{"formula": "NaLiCd2I6", "sg": "Cm, monoclinic", "xc": "DFT (PBEsol)", "remark": "without LO-TO splitting", "highest optical phonon frequency at Γ [cm⁻¹]": 209}
{"formula": "Ga2AlAs3", "sg": "P3m1, trigonal", "xc": "r2SCAN meta-GGA", "remark": "without LO-TO splitting", "highest optical phonon frequency at Γ [cm⁻¹]": 372}
{"formula": "ScIn2Ga2N5", "sg": "R3m, rhombohedral", "xc": "HSE06 hybrid DFT", "remark": "without LO-TO splitting", "highest optical phonon frequency at Γ [cm⁻¹]": 715}
{"formula": "V3Fe", "sg": "Pm-3n, cubic", "xc": "r2SCAN meta-GGA", "remark": "without LO-TO splitting", "highest optical phonon frequency at Γ [cm⁻¹]": 369}